Calculated properties

At the r²SCAN+rVV10 shifted to the HSE06 gap level, hexagonal MnMoS₄ (P-6m2) shows a long-wavelength limit of the optical refractive index n∞ of 3.49, an electronic contribution to the dielectric constant of 12.2, a n(589 nm) of 4.37, a birefringence in the long-wavelength limit of 0.618, a Δn at 589 nm of 1.676 and an optical absorption edge at 1 μm⁻¹ (direct transitions only) of 1.52 eV.
According to r²SCAN+U shifted to the HSE06 gap, orthorhombic Sr₄CoRuO₈ (Cmmm) has a long-wavelength limit of the optical refractive index n∞ of 2.18, an electronic contribution to the dielectric constant of 4.76, a n(589 nm) of 2.31, a birefringence in the long-wavelength limit of 0.059, a Δn at 589 nm of 0.076 and an optical absorption edge at 1 μm⁻¹ (direct transitions only) of 2.82 eV.
At the r²SCAN+rVV10 shifted to the HSE06 gap level, C11H10ClCuN3O2 (P-1) shows a long-wavelength limit of the optical refractive index n∞ of 1.81, an electronic contribution to the dielectric constant of 3.26, a n(589 nm) of 1.85, a birefringence in the long-wavelength limit of 0.444, a Δn at 589 nm of 0.496 and an Abbe number (νd) of 23.
According to r²SCAN+U+rVV10 shifted to the HSE06 gap, BaMnCl5 (Cc) has a long-wavelength limit of the optical refractive index n∞ of 1.98, an electronic contribution to the dielectric constant of 3.93, a n(589 nm) of 2.12, a birefringence in the long-wavelength limit of 0.236, a Δn at 589 nm of 0.364 and an optical absorption edge at 1 μm⁻¹ (direct transitions only) of 2.48 eV.
According to r²SCAN shifted to the HSE06 gap, elpasolite Rb2NaYF6 (Fm-3m) has a long-wavelength limit of the optical refractive index n∞ of 1.44, an electronic contribution to the dielectric constant of 2.06, a n(589 nm) of 1.44, an Abbe number (νd) of 98, an optical absorption edge at 1 μm⁻¹ (direct transitions only) of 9.00 eV and a computed E_onset − Eg of 0.15 eV.
According to r²SCAN+rVV10 shifted to the HSE06 gap, monoclinic LiSrBr₃ (C2/c) has a long-wavelength limit of the optical refractive index n∞ of 1.75, an electronic contribution to the dielectric constant of 3.08, a n(589 nm) of 1.78, a birefringence in the long-wavelength limit of 0.023, a Δn at 589 nm of 0.025 and an Abbe number (νd) of 36.
According to r²SCAN+rVV10 shifted to the HSE06 gap, C11H8Br3HgN3O (C2/m) has a long-wavelength limit of the optical refractive index n∞ of 1.92, an electronic contribution to the dielectric constant of 3.67, a n(589 nm) of 2.00, a birefringence in the long-wavelength limit of 0.412, a Δn at 589 nm of 0.487 and an Abbe number (νd) of 13.
At the r²SCAN+U shifted to the HSE06 gap level, orthorhombic NiFeO(PO₄) (Pnma) shows a long-wavelength limit of the optical refractive index n∞ of 1.91, an electronic contribution to the dielectric constant of 3.64, a n(589 nm) of 1.97, a birefringence in the long-wavelength limit of 0.131, a Δn at 589 nm of 0.178 and an Abbe number (νd) of 19.